Computed values

hexagonal TiCuGe (space group No. 189), cell parameters taken from TiPdGe
functional: LDA
density of states N(E) averaged over approximately E_F ± 0.2 eV: 1.011 states/eV per atom

ZnSc2InN (space group P4/mmm)
functional: LDA
density of states N(E) averaged over approximately E_F ± 0.2 eV: 0.361 states/eV per atom

tetragonal Ta₂Se (space group No. 129), under uniaxial strain of +2.4% in the [100] direction
functional: r2SCAN+D3(BJ)
density of states N(E) averaged over approximately E_F ± 0.2 eV: 0.550 states/eV per atom
strain-induced change in total energy: 6.302 meV/atom
uniaxial normal stress (compression negative): 4.428 GPa

cubic Co₇In (space group No. 225)
functional: PBEsol+SOC
density of states N(E) averaged over approximately E_F ± 0.2 eV: 1.647 states/eV per atom
largest atomic spin magnetic moment: 1.702 Bohr magnetons
maximum absolute site-resolved orbital moment m_orb: 0.096 Bohr magnetons